{"formula": "Sc4IrCu3", "sg": "No. 123", "xc": "MACE-MPA-0 (machine-learned potential)", "remark": "without LO-TO splitting", "maximum zone-center phonon frequency (no LO-TO splitting) [cm⁻¹]": 230}
{"formula": "FeAg12In3", "sg": "No. 123", "xc": "DFT (PBEsol)", "remark": "without LO-TO splitting", "maximum zone-center phonon frequency (no LO-TO splitting) [cm⁻¹]": 184}
{"formula": "Ti2Mn2VNiAl2", "sg": "P-4m2", "xc": "PET-OMat-S (machine-learned potential)", "remark": "doubtful: it relaxed to a cell whose proportions differ from the given one's by over 8%; without LO-TO splitting", "maximum zone-center phonon frequency (no LO-TO splitting) [cm⁻¹]": 351}
{"formula": "K2O", "sg": "No. 136", "xc": "DFT-LDA", "remark": "without LO-TO splitting", "maximum zone-center phonon frequency (no LO-TO splitting) [cm⁻¹]": 300}
{"formula": "Cd2Sc3AlO8", "sg": "No. 166", "xc": "SevenNet-l3i5 (machine-learned potential)", "remark": "without LO-TO splitting", "maximum zone-center phonon frequency (no LO-TO splitting) [cm⁻¹]": 628}
{"formula": "SbAsSe4", "sg": "No. 2", "xc": "PET-OMAD-S+D3(BJ) (machine-learned potential)", "remark": "without LO-TO splitting", "maximum zone-center phonon frequency (no LO-TO splitting) [cm⁻¹]": 259}
{"formula": "TiCoPtZn", "sg": "F-43m", "xc": "DFT (PBEsol)", "remark": "not the ground state; without LO-TO splitting", "maximum zone-center phonon frequency (no LO-TO splitting) [cm⁻¹]": 245}
{"formula": "ordered Cd0.4Hg0.6Te", "sg": "No. 119", "xc": "DFT (PBEsol)", "remark": "without LO-TO splitting", "maximum zone-center phonon frequency (no LO-TO splitting) [cm⁻¹]": 152}
{"formula": "BaEuIrZn6", "sg": "P3m1", "xc": "PET-OMat-S (machine-learned potential)", "remark": "doubtful: it relaxed to a cell whose proportions differ from the given one's by over 8%; without LO-TO splitting", "maximum zone-center phonon frequency (no LO-TO splitting) [cm⁻¹]": 182}
{"formula": "FeCo3Ni2", "sg": "Cmmm", "xc": "SevenNet-0 (machine-learned potential)", "remark": "without LO-TO splitting", "maximum zone-center phonon frequency (no LO-TO splitting) [cm⁻¹]": 254}
{"formula": "Pt4CoCu5", "sg": "No. 12", "xc": "SevenNet-l3i5 (machine-learned potential)", "remark": "without LO-TO splitting", "maximum zone-center phonon frequency (no LO-TO splitting) [cm⁻¹]": 224}
{"formula": "Ta8Cr", "sg": "No. 139", "xc": "PET-OMat-S (machine-learned potential)", "remark": "without LO-TO splitting", "maximum zone-center phonon frequency (no LO-TO splitting) [cm⁻¹]": 188}
{"formula": "Mn2Co2Ni5", "sg": "No. 12", "xc": "MEAM (force field)", "remark": "without LO-TO splitting", "maximum zone-center phonon frequency (no LO-TO splitting) [cm⁻¹]": 294}
{"formula": "RhAg2Cu3", "sg": "No. 156", "xc": "MACE-MPA-0 (machine-learned potential)", "remark": "without LO-TO splitting", "maximum zone-center phonon frequency (no LO-TO splitting) [cm⁻¹]": 207}
{"formula": "ordered ZnSe0.2Te0.8", "sg": "No. 82", "xc": "Stillinger-Weber (force field)", "remark": "without LO-TO splitting", "maximum zone-center phonon frequency (no LO-TO splitting) [cm⁻¹]": 304}
{"formula": "WRu3NiSi5", "sg": "P4mm", "xc": "DFT (PBEsol)", "remark": "without LO-TO splitting", "maximum zone-center phonon frequency (no LO-TO splitting) [cm⁻¹]": 446}
{"formula": "Hf3ZrBi2P2", "sg": "No. 156", "xc": "PET-OMat-S (machine-learned potential)", "remark": "without LO-TO splitting", "maximum zone-center phonon frequency (no LO-TO splitting) [cm⁻¹]": 373}
{"formula": "InGa6As5P2", "sg": "No. 44", "xc": "PET-MAD-S 1.6 (machine-learned potential)", "remark": "without LO-TO splitting", "maximum zone-center phonon frequency (no LO-TO splitting) [cm⁻¹]": 354}
{"formula": "Mn2FeGe", "sg": "No. 123", "xc": "DFT (PBEsol)", "remark": "without LO-TO splitting", "maximum zone-center phonon frequency (no LO-TO splitting) [cm⁻¹]": 321}
{"formula": "In2Al2B3N7", "sg": "No. 44", "xc": "DFT (PBEsol)", "remark": "without LO-TO splitting", "maximum zone-center phonon frequency (no LO-TO splitting) [cm⁻¹]": 1001}
{"formula": "W2ZrS2Se4", "sg": "P3m1", "xc": "GFN1-xTB (tight binding)", "remark": "doubtful: it relaxed to a cell whose proportions differ from the given one's by over 8%; without LO-TO splitting", "maximum zone-center phonon frequency (no LO-TO splitting) [cm⁻¹]": 403}
{"formula": "L10 NiFe", "case": "+0.75% [110] uniaxial strain", "xc": "MEAM (force field)", "remark": "without LO-TO splitting", "maximum zone-center phonon frequency (no LO-TO splitting) [cm⁻¹]": 263}
{"formula": "Zr3TiC2Ge2", "sg": "No. 156", "xc": "DFT (PBEsol)", "remark": "without LO-TO splitting", "maximum zone-center phonon frequency (no LO-TO splitting) [cm⁻¹]": 591}
{"formula": "Mg3Cd2ZnSe6", "sg": "No. 115", "xc": "BEEF-vdW", "remark": "without LO-TO splitting", "maximum zone-center phonon frequency (no LO-TO splitting) [cm⁻¹]": 323}
{"formula": "Ir3Cu2Zn3", "sg": "No. 71", "xc": "SevenNet-l3i5 (machine-learned potential)", "remark": "without LO-TO splitting", "maximum zone-center phonon frequency (no LO-TO splitting) [cm⁻¹]": 233}
{"formula": "Ti3SnO", "sg": "No. 221", "xc": "SevenNet-0 (machine-learned potential)", "remark": "without LO-TO splitting", "maximum zone-center phonon frequency (no LO-TO splitting) [cm⁻¹]": 256}
{"formula": "C2H4N2NiSe4", "sg": "P21/c", "xc": "rVV10", "remark": "without LO-TO splitting", "maximum zone-center phonon frequency (no LO-TO splitting) [cm⁻¹]": 3315}
{"formula": "Zn3InAlS6", "sg": "No. 146", "xc": "PET-OMat-S (machine-learned potential)", "remark": "without LO-TO splitting", "maximum zone-center phonon frequency (no LO-TO splitting) [cm⁻¹]": 424}
{"formula": "SrPdZnAsSb", "sg": "No. 129", "xc": "DFT (PBEsol)", "remark": "without LO-TO splitting", "maximum zone-center phonon frequency (no LO-TO splitting) [cm⁻¹]": 198}
{"formula": "Ag2CdSiSe4", "sg": "No. 121", "xc": "PET-MAD-S 1.6 (machine-learned potential)", "remark": "without LO-TO splitting", "maximum zone-center phonon frequency (no LO-TO splitting) [cm⁻¹]": 399}
{"formula": "Kr", "sg": "No. 194", "case": "+2% [1-100] uniaxial strain", "xc": "rVV10", "remark": "without LO-TO splitting", "maximum zone-center phonon frequency (no LO-TO splitting) [cm⁻¹]": 66}
{"formula": "C16H20Te2", "sg": "No. 2", "xc": "r2SCAN+D3(BJ)", "remark": "without LO-TO splitting", "maximum zone-center phonon frequency (no LO-TO splitting) [cm⁻¹]": 3210}